First-principles data

AlCl2F(ads) → AlClF(ads) + Cl(ads) on IrAl(110) with mixed Al/Ir termination | rev-vdW-DF2 | Al–Cl distance in the transition state, breaking bond: 3.00 Å | imaginary frequency of the transition state (magnitude, rigid slab): 20 cm^-1 | total net Bader charge of the adsorbed species in the TS geometry: -0.20 e | change in forward activation energy on including zero-point energy: -0.01 eV
clean tungsten (110) surface, reaction Mo(NtBu)2(NMe2)2 → Mo(NtBu)2(NMe2)* + NMe2* (Mo(NtBu)2(NMe2)2 = bis(tert-butylimido)bis(dimethylamido)molybdenum) at a full inhibitor layer of trimethoxy(propyl)silane (bound by Si(nPr)(OMe)3 → SiC5H13O2* + CH2O* + ½ H2; 2.0 per nm²), surface cell area 1.48 nm², p = 10 Pa | transition-state theory on optB88-vdW//r2SCAN+rVV10 (remark: not checked against measurements; a product has no bond to the surface, and might desorb; the inhibitors move aside, over an unknown barrier; with estimated vibrations) | log10 of the reverse rate constant in s⁻¹ at 250 °C: -3.5
Ru-substituting Ti at the [001] symmetric tilt Σ5 (310) grain boundary in CsCl-type RuAl, lowest-energy site, one solute atom per 0.84 nm² | r2SCAN | distance between the titanium solute and its closest ruthenium neighbor: 2.42 Å | distance between the titanium solute and its closest aluminum neighbor: 2.58 Å | Bader charge on the Ti solute atom: 1.35 e | local magnetic moment of the Ti solute from Hirshfeld analysis: 0.00 Bohr magnetons | Voronoi cell volume of the Ti solute: 15.7 Å3
interstitial H in amorphous In-Zn oxide (In:Zn = 1:3), 153-atom sample no. 1, Fermi level at the conduction band minimum, against ½H2 | DD-PBE0 (remark: a learned potential made the glass; not checked against measurements) | site-minimum formation energy, charge +1: -0.89 eV | most-stable-site formation energy (charge -1, only hydridic H counted at -1): 0.75 eV
gaseous SiH(NHtBu)2, name: bis(tert-butylamido)hydridosilicon | ωB97X-D3(BJ) | net atomic charge of silicon in the Hirshfeld scheme: 0.24 e | Hirshfeld charge q of the H atom bonded only to the central Si: -0.09 e | least positive Hirshfeld charge on one tert-butylamido ligand: -0.10 e | most positive Hirshfeld charge on one tert-butylamido ligand: -0.06 e | Hirshfeld spin population on the Si atom: 0.68 | Hirshfeld spin population of the monatomic H ligand on the central Si: 0.07
gaseous IrH2F, name: fluorodihydridoiridium | binary-encounter-Bethe (BEB) theory on Hartree-Fock orbitals with an ωB97M-V threshold (remark: not checked against measurements; Hartree-Fock's electronic state may differ from DFT's) | total electron impact ionisation cross-section at 10 eV: 0.0360 Å² | total electron impact ionisation cross-section at 12 eV: 0.249 Å² | total electron impact ionisation cross-section at 15 eV: 0.965 Å² | total electron impact ionisation cross-section at 20 eV: 2.61 Å² | total electron impact ionisation cross-section at 30 eV: 5.00 Å² | total electron impact ionisation cross-section at 50 eV: 6.97 Å²
the aqueous conversion of [Zn(HO2)2(H2O)3] (trigonal bipyramidal, singlet, ligand bound by 2 O, protonated at O ×2) to [Zn(HO2)(H2O2)(OH)(H2O)2] (trigonal bipyramidal, singlet, ligand bound by 1 O and 1 OH, protonated at O ×2 and coordinated O), balanced by liquid water; ligand, in any protonation state: peroxide | r2SCAN-D4/SMD//B3LYP-D4 with no outer waters (remark: not checked against measurements) | standard Gibbs free energy change at 25 °C: -3.9 kJ/mol
HF/H3O⁺ pathway for Si–N cleavage of the SiO_xN_y model cluster Si(OSiH3)(NH2)2-NHSiH3 in water, associative mechanism, 3 additional explicit waters, preformed etchant complex at 1 mol/L | ωB97M-V/C-PCM//B3LYP-D4 (remark: this method missed its lab check; probably overstates the barrier, as another protonated group would leave first; ωB97M-V's Si-N barriers are far below those from measured etch rates) | maximum Gibbs energy rise from the reactants or any minimum to a later transition state at 25 °C: 23.0 kJ/mol | log10(k_Eyring/s⁻¹) per bond at 25 °C with 1 mol/L pre-associated etchant: 8.8
Mo in place of Nb at the 180° domain wall on (11-20) in R3c LiNbO3, the Y wall, charge +1, defect at (0, 0, 0) of the non-polar parent's rhombohedral cell, one defect per 82 Å² of wall | PBEsol on r2SCAN+rVV10 geometries (remark: not checked against measurements; uncorrected for its images' field, which can attract the wall) | trapping energy of the defect at the domain wall, positive if attractive: -0.021 eV | magnitude of ΔE between the domains on either side of the wall: 0.000 eV
amorphous SiO2 film surface with an areal OH density of 4.1/nm², reaction O-[C5H15N2Si]* + HfCl4 → O-HfCl3* + [C5H15N2Si]Cl at a full inhibitor layer of tris(dimethylamino)(methyl)silane (bound by SiMe(NMe2)3 + H* → SiC5H15N2* + C2H7N; 1.4 per nm²), 1.45 nm² surface unit cell | optB88-vdW//r2SCAN+rVV10 (remark: not checked against measurements; one patch of a glass that a learned potential made; other bonds change too; the slab has a lower form) | reaction energy to the adsorbed products, relative to the separated reactants: -0.99 eV | ΔE_rxn (separated reactants → separated products): 0.00 eV
indium gallium oxide (amorphous, 1 In per 1 Ga), O atom (neighbours Ga at 1.84 Å (which has 4 O), In at 2.08 Å (6 O), In at 2.10 Å (5 O); 2.47 Å from the defect) at an O vacancy (charge 0; the missing O was bonded to 3 In and 1 Ga; nearest metals Ga at 1.7 Å, In at 2.0 Å, In at 2.5 Å, In at 2.7 Å and In at 3.2 Å) | r2SCAN ΔSCF (remark: not checked against measurements; a learned potential made the glass; it may ionize in a larger cell) | oxygen 1s core-level binding energy minus its mean value in the film without defects: -0.09 eV
amorphous In-Ga-Zn oxide (In:Ga:Zn = 4:1:1), O atom (bonded to 3 In and 1 Zn; 3.98 Å from the defect) at an O vacancy (charge +2; the missing O was bonded to 3 In and 1 Ga; nearest metals In at 2.2 Å, In at 2.3 Å, In at 2.4 Å, Ga at 2.4 Å and In at 3.1 Å) | LAK on r2SCAN geometries (remark: such values missed their lab check; a learned potential made the glass) | C_Q(¹⁷O): 1.26 MHz
adsorbate-free Cu(111), C atom (bonded to 3 H and I) of intact adsorbed CH3I, adsorbate coverage of 1.14 per nm² | RPBE ΔSCF on r2SCAN+rVV10 geometries (remark: not checked against measurements) | ΔBE(C 1s) vs. C bonded to 3 H and I in CH3I(g) (adsorbate-free surface work function added): -2.67 eV
sapphire (Al2O3), nickel interstitial defect (Ni_i), charge-state-specific ground-state geometry | DD-r2SCAN (remark: not checked against measurements) | lowest eigenvalue of the elastic dipole tensor in charge state 0 (positive for lattice expansion): 15.8 eV | median of the three elastic dipole tensor eigenvalues for the defect with charge 0 (positive when the crystal tends to expand): 18.0 eV | largest eigenvalue of the defect force-dipole tensor at charge 0 (positive when the defect expands the lattice): 24.2 eV
gaseous W(CO)5(NH3), name: amminepentacarbonyltungsten | ωB97X-D3(BJ) | min. W-C distance (centre to ligand): 1.984 Å | center-to-ligand d_max(W–C): 2.056 Å | W–N separation: 2.344 Å | smallest C–W–C bond angle: 89 deg | largest angle subtended at W by two C atoms: 178 deg | smallest ∠(C–W–N): 91 deg
rocksalt-structured Ga0.75Sc0.25N with substitutional Lu at a cation fraction of 16.7%, unstressed, disorder represented by a single Ga28Sc12Lu8N48 quasirandom cell | HSE06 on r2SCAN+rVV10 geometries (remark: not checked against measurements) | VBO vs. wurtzite phase, anion-site alignment: 0.72 eV | shift of the conduction band minimum from its wurtzite-phase value, referenced to the anions: -0.18 eV